Calculated properties

Calculations on AgMgInS3 (Cm) with optB88-vdW+U yield an electron effective mass of 0.16 m_0. Calculations on Cu3Sb (I4/mmm, tetragonal) with HSE06 yield a calculated E_g of 0.00 eV. With LDA, we obtain for CdZn2STe2 (C222, orthorhombic) a mean density of states in a window of roughly ±0.2 eV centred on E_F of 0.021 states/eV per atom. With SOGGA, we obtain for Ir2CuMg (Cmm2) a calculated E_g of 0.00 eV.